When Cl1 F2 K3 [P3̄m1, #164] is calculated with HSE06+BSE, the electron–hole binding energy of the lowest direct excitonic state is 1.081 eV, the optical gap (lowest bright exciton) is 5.097 eV and the n(589 nm) with excitonic effects is 1.582.
When CH4 [C2/c] (at 2 GPa) is calculated with HSE06+BSE, the electron–hole binding energy of the lowest direct excitonic state is 1.390 eV, the optical gap (lowest bright exciton) is 8.155 eV and the n(589 nm) with excitonic effects is 1.607.
We ran HSE06+BSE on Ca4 F4 Se1 Te1 [Cmmm, #65] (ε_biax = +3% in the (001) plane) and found that its electron–hole binding energy of the lowest direct excitonic state is 0.629 eV.
When F6 Ga1 Li1 Na2 [Fm3̄m, #225] is calculated with HSE06+BSE, the electron–hole binding energy of the lowest direct excitonic state is 2.193 eV, the optical gap (lowest bright exciton) is 6.814 eV and the n(589 nm) with excitonic effects is 1.454.
We ran HSE06+BSE on O4 Pb1 Si1 [P222₁, #17] and found that its electron–hole binding energy of the lowest direct excitonic state is 1.363 eV and its optical gap (lowest bright exciton) is 1.672 eV.
When B2 Ba1 Bi2 O7 [R32, #155] is calculated with HSE06+BSE, the electron–hole binding energy of the lowest direct excitonic state is 0.611 eV, the optical gap (lowest bright exciton) is 3.278 eV and the n(589 nm) with excitonic effects is 2.177.
We ran HSE06+BSE on Al2 S1 Se2 [C2/m, #12] and found that its electron–hole binding energy of the lowest direct excitonic state is 0.319 eV.
When F1 Ga1 Mo1 O4 [P4/nmm, #129] is calculated with HSE06+BSE, the electron–hole binding energy of the lowest direct excitonic state is 1.620 eV, the optical gap (lowest bright exciton) is 3.813 eV and the n(589 nm) with excitonic effects is 1.927.
When t-hafnium(IV) oxide (uniaxial [001] strain of +4.5%) is calculated with HSE06+BSE, the electron–hole binding energy of the lowest direct excitonic state is 0.419 eV and the n(589 nm) with excitonic effects is 2.233. Experiment gives unstrained HfO2 (phase not stated) a refractive index of 1.95 (infrared).
When tetragonal yttrium oxide fluoride is calculated with HSE06+BSE, the electron–hole binding energy of the lowest direct excitonic state is 1.003 eV, the optical gap (lowest bright exciton) is 6.123 eV and the n(589 nm) with excitonic effects is 1.894. In the lab, YOF (P4/nmm) shows a refractive index of 1.728 (tetragonal, at 589 nm, middle principal value).
When Be1 Mg1 O4 Zn2 [P3m1, #156] is calculated with HSE06+BSE, the electron–hole binding energy of the lowest direct excitonic state is 0.475 eV, the optical gap (lowest bright exciton) is 3.127 eV and the n(589 nm) with excitonic effects is 1.907.
We ran HSE06+BSE on Ca1 O6 Sn1 Y2 [R3, #146] and found that its electron–hole binding energy of the lowest direct excitonic state is 0.553 eV, its optical gap (lowest bright exciton) is 4.962 eV and its n(589 nm) with excitonic effects is 2.042.